Q: What does PBEsol give for hexagonal Ag1 Au1 Na2 Se2 (space group P6̄m2, #187)?
A: The lowest optical-branch frequency at the BZ center (negative for an imaginary mode) is 32.51 cm-1.

Q: What does PET-OMat-S (machine-learned potential) give for Zr3Co4Ge4 (space group Immm) (-2.4% biaxial strain in the (001) plane)?
A: The lowest optical-branch frequency at the BZ center (negative for an imaginary mode) is 94.87 cm-1.

Task: estimate the LDA result for rhombohedral ordered Rb₀.₈K₀.₂H (space group R3̄m, #166).
Answer: lowest optical-branch frequency at the BZ center (negative for an imaginary mode) 32.04 cm-1

Q: What does r2SCAN give for tetragonal Mn1 Pt1 Zr1 (space group P4/nmm, #129) (remark: not the ground state)?
A: The lowest optical-branch frequency at the BZ center (negative for an imaginary mode) is 74.43 cm-1.

Task: estimate the r2SCAN+rVV10 result for rhombohedral Bi1 S5 Sb1 Sn2 (space group R3m, #160).
Answer: lowest optical-branch frequency at the BZ center (negative for an imaginary mode) 26.08 cm-1

Task: estimate the r2SCAN result for tetragonal Al1 Pd1 Rh1 Zn1 (space group P4mm, #99) (at 3 GPa).
Answer: lowest optical-branch frequency at the BZ center (negative for an imaginary mode) 128.9 cm-1

Task: estimate the HSE06 result for WRuN2 (space group P3m1) (remark: doubtful: it relaxed to a cell whose proportions differ from the given one's by over 8%).
Answer: lowest optical-branch frequency at the BZ center (negative for an imaginary mode) 105.9 cm-1

Task: estimate the PET-MAD-S 1.6 (machine-learned potential) result for Ti4ZrMo3C4 (space group R3m).
Answer: lowest optical-branch frequency at the BZ center (negative for an imaginary mode) 158.6 cm-1

Q: What does PBEsol give for CrSnO2 (space group P63/mmc)?
A: The lowest optical-branch frequency at the BZ center (negative for an imaginary mode) is 35.72 cm-1.

Q: What does HSE06 give for KSnH (space group Ama2) (-3% biaxial strain in the (001) plane) (remark: doubtful: the cells may differ in a second way, such as a distortion that only some of them made, so their differences needn't come from the stated change)?
A: The lowest optical-branch frequency at the BZ center (negative for an imaginary mode) is -56.16 cm-1.

Q: What does PET-OMat-S (machine-learned potential) give for tetragonal In1 Mg2 Ta1 (space group P4/mmm, #123)?
A: The lowest optical-branch frequency at the BZ center (negative for an imaginary mode) is 128.2 cm-1.

Task: estimate the HSE06+D3(BJ) result for monoclinic ordered In₀.₅Ga₀.₅SeI (space group Cm, #8) (-0.75% biaxial strain in the (010) plane).
Answer: lowest optical-branch frequency at the BZ center (negative for an imaginary mode) 32.67 cm-1

Q: What does LDA give for B2PN (space group R3m)?
A: The lowest optical-branch frequency at the BZ center (negative for an imaginary mode) is 294.4 cm-1.

Task: estimate the HSE06+D3 result for orthorhombic Sb2Se3 (space group Pnma) (-3% biaxial strain in the (100) plane).
Answer: lowest optical-branch frequency at the BZ center (negative for an imaginary mode) 12.03 cm-1

Q: What does SevenNet-0 (machine-learned potential) give for tetragonal C6 Ta2 V3 W1 (space group P4mm, #99)?
A: The lowest optical-branch frequency at the BZ center (negative for an imaginary mode) is 37.80 cm-1.

Q: What does EAM (force field) give for CoPdNi4 (space group Cmmm) (+2.25% biaxial strain in the (001) plane, other dimensions held)?
A: The lowest optical-branch frequency at the BZ center (negative for an imaginary mode) is 124.4 cm-1.

Task: estimate the MACE-MPA-0+D3(BJ) (machine-learned potential) result for monoclinic Ca1 S3 Sr1 Zn1 (space group C2/c, #15).
Answer: lowest optical-branch frequency at the BZ center (negative for an imaginary mode) -147.4 cm-1

Q: What does r2SCAN give for CoMo3 (space group Immm) (-0.5% uniaxial strain along [001])?
A: The lowest optical-branch frequency at the BZ center (negative for an imaginary mode) is 156.9 cm-1.

Task: estimate the PBEsol result for rhombohedral Cl6 Hf1 Hg1 (space group R3̄, #148) (+3% uniaxial strain along [0001]).
Answer: lowest optical-branch frequency at the BZ center (negative for an imaginary mode) 43.11 cm-1, ε_∞ (isotropic average) 4.618, static refractive index n(0) averaged over directions 2.149 and birefringence Δn (n_e − n_o) 0.096

Task: estimate the PBEsol result for orthorhombic Al3 As5 B2 (space group Imm2, #44) (-1.5% biaxial strain in the (100) plane).
Answer: lowest optical-branch frequency at the BZ center (negative for an imaginary mode) 69.37 cm-1

Task: estimate the HSE06 result for monoclinic Al2 As5 B1 Ga1 In1 (space group Cm, #8) (+2% biaxial strain in the (001) plane).
Answer: lowest optical-branch frequency at the BZ center (negative for an imaginary mode) 59.33 cm-1

Q: What does PBEsol give for tetragonal Au1 Ta1 (space group P4/nmm, #129) (on the lattice of TaPt)?
A: The lowest optical-branch frequency at the BZ center (negative for an imaginary mode) is 105.4 cm-1.

Q: What does PET-OMAD-S+D3(BJ) (machine-learned potential) give for monoclinic ordered Cd₀.₂₅Zn₀.₅Hg₀.₂₅Se₀.₂₅Te₀.₇₅ (space group Cm, #8) (+1% biaxial strain in the (001) plane)?
A: The lowest optical-branch frequency at the BZ center (negative for an imaginary mode) is 19.58 cm-1.

Task: estimate the PBEsol result for hexagonal Al1 C4 Ru1 Zr6 (space group P6̄m2, #187).
Answer: lowest optical-branch frequency at the BZ center (negative for an imaginary mode) 49.24 cm-1, ρ_ph(300 K) in the ab plane 38.24 uOhm cm, phonon-induced electrical resistivity in the c direction at 300 K 102.1 uOhm cm, total EPC strength λ 0.754 and electronic mean free path at T = 300 K 5.729 nm